Q: What does r2SCAN+rVV10 give for a rearranged form of bare monoclinic HfO2(001), after replacing 11.4 O per nm² by S (A = 1.05 nm² per surface cell) (remark: a rebuilt layer, which a real surface needn't reach)?
A: The valence-band maximum (VBM) of the upper half-slab on the absolute vacuum scale is -7.11 eV and the CBM of the slab's upper half vs. vacuum is -5.04 eV.

Q: What does HSE06//r2SCAN+rVV10 give for the initially clean α-Al2O3(0001) surface after adsorption of 7.3 HF molecules per nm² (A = 1.37 nm² per surface cell) (remark: a rebuilt layer, which a real surface needn't reach)?
A: The valence-band maximum (VBM) of the upper half-slab on the absolute vacuum scale is -8.78 eV and the CBM of the slab's upper half vs. vacuum is -1.81 eV.

Q: What does HSE06//r2SCAN+rVV10 give for a β-Si3N4(10-10) slab, initially clean, following replacement of nitrogen by chlorine (1.5 N nm⁻², 3 Cl for each) (A = 1.32 nm² per surface cell) (remark: a rebuilt layer, which a real surface needn't reach)?
A: The valence-band maximum (VBM) of the upper half-slab on the absolute vacuum scale is -6.25 eV and the CBM of the slab's upper half vs. vacuum is -2.30 eV.

Task: estimate the r2SCAN+rVV10 result for the La2O3 (0001) facet (hexagonal phase, hydroxylated with OH, rearranged) with Br in place of OH at an areal density of 0.8 nm⁻² (A = 1.20 nm² per surface cell).
Answer: valence-band maximum (VBM) of the upper half-slab on the absolute vacuum scale -5.08 eV and CBM of the slab's upper half vs. vacuum -1.01 eV

Task: estimate the HSE06//r2SCAN+rVV10 result for Si0.5Ge0.5(100)-(2×1), initially with one H on each dimer atom, in which 4.9 H per nm² have been swapped for I (A = 1.23 nm² per surface cell) (remark: one random arrangement of the alloy; r2SCAN+rVV10 missed its lab check on level shifts).
Answer: valence-band maximum (VBM) of the upper half-slab on the absolute vacuum scale -5.95 eV and CBM of the slab's upper half vs. vacuum -4.21 eV

Task: estimate the HSE06//r2SCAN+rVV10 result for (111)-oriented bixbyite-phase Y2O3 with HCl adsorbed on its previously bare surface at an areal density of 4.6 nm⁻² (A = 1.94 nm² per surface cell) (remark: a rebuilt layer, which a real surface needn't reach).
Answer: valence-band maximum (VBM) of the upper half-slab on the absolute vacuum scale -7.63 eV and CBM of the slab's upper half vs. vacuum -1.99 eV

Q: What does HSE06//r2SCAN+rVV10 give for Ge(100)-p(2×2) + 4.7 HBr/nm², adsorbed on the bare buckled-dimer surface (A = 1.28 nm² per surface cell) (remark: a rebuilt layer, which a real surface needn't reach; r2SCAN+rVV10 missed its lab check on level shifts)?
A: The valence-band maximum (VBM) of the upper half-slab on the absolute vacuum scale is -6.13 eV and the CBM of the slab's upper half vs. vacuum is -4.29 eV.

Task: estimate the HSE06//r2SCAN+rVV10 result for a rearranged F-bearing amorphous SiO2 surface in which 1.4 O atoms per nm² have each been replaced by 2 F (A = 1.45 nm² per surface cell) (remark: one patch of a glass that a learned potential made).
Answer: valence-band maximum (VBM) of the upper half-slab on the absolute vacuum scale -10.26 eV and CBM of the slab's upper half vs. vacuum -1.94 eV

Task: estimate the HSE06//r2SCAN+rVV10 result for initially bare rutile TiO2(110), after adsorbing 0.9 HF per nm² (1.15 nm² cell) (remark: sensitive to the slab's thickness).
Answer: valence-band maximum (VBM) of the upper half-slab on the absolute vacuum scale -8.68 eV and CBM of the slab's upper half vs. vacuum -4.83 eV

Q: What does r2SCAN+rVV10 give for the clean InP(110) surface after uptake of 8.2 Cl atoms/nm² (A = 1.47 nm² per surface cell) (remark: a rebuilt layer, which a real surface needn't reach; this method missed its lab check on level shifts)?
A: The valence-band maximum (VBM) of the upper half-slab on the absolute vacuum scale is -6.62 eV and the CBM of the slab's upper half vs. vacuum is -5.49 eV.

Q: What does HSE06//r2SCAN+rVV10 give for hydroxyl-covered β-Ga2O3(010) (5.8 bridging and 5.8 terminal OH/nm²) after OH-to-Br ligand exchange at 11.6 sites/nm² (A = 1.37 nm² per surface cell) (remark: a rebuilt layer, which a real surface needn't reach)?
A: The valence-band maximum (VBM) of the upper half-slab on the absolute vacuum scale is -8.18 eV and the CBM of the slab's upper half vs. vacuum is -4.66 eV.

Task: estimate the HSE06//r2SCAN+rVV10 result for AlN(10-10), with one F on each top Al and one H on each top N, after replacing 6.5 N per nm² by 3 F each (A = 0.93 nm² per surface cell) (remark: a rebuilt layer, which a real surface needn't reach).
Answer: valence-band maximum (VBM) of the upper half-slab on the absolute vacuum scale -7.58 eV and CBM of the slab's upper half vs. vacuum -2.68 eV

Q: What does HSE06//r2SCAN+rVV10 give for GaN(0001) with 75% of the surface Ga atoms terminated by OH and 25% by H2O, after replacement of 2.9 OH/nm² with Cl (A = 1.05 nm² per surface cell) (remark: the polar slab has an unscreened field; the starting surface has a lower form)?
A: The valence-band maximum (VBM) of the upper half-slab on the absolute vacuum scale is -7.55 eV and the CBM of the slab's upper half vs. vacuum is -3.32 eV.

Q: What does r2SCAN+rVV10 give for (111)-oriented bixbyite-phase In2O3 with HCl adsorbed on its previously bare surface at an areal density of 5.1 nm⁻² (A = 1.78 nm² per surface cell) (remark: a rebuilt layer, which a real surface needn't reach)?
A: The valence-band maximum (VBM) of the upper half-slab on the absolute vacuum scale is -7.31 eV and the CBM of the slab's upper half vs. vacuum is -5.52 eV.

Q: What does r2SCAN+rVV10 give for amorphous InGaZnO4 with 7.7 oxygen atoms per nm² of its clean surface exchanged for chlorine at 2 Cl per O (A = 1.16 nm² per surface cell) (remark: a rebuilt layer, which a real surface needn't reach; one patch of a glass that a learned potential made)?
A: The valence-band maximum (VBM) of the upper half-slab on the absolute vacuum scale is -8.54 eV and the CBM of the slab's upper half vs. vacuum is -5.13 eV.

Q: What does HSE06//r2SCAN+rVV10 give for the reconstructed fluorinated wurtzite ZnO(10-10) surface bearing F, after replacement of 1.5 O atoms per nm² with 2 F each (A = 1.34 nm² per surface cell) (remark: a rebuilt layer, which a real surface needn't reach)?
A: The valence-band maximum (VBM) of the upper half-slab on the absolute vacuum scale is -8.73 eV and the CBM of the slab's upper half vs. vacuum is -5.61 eV.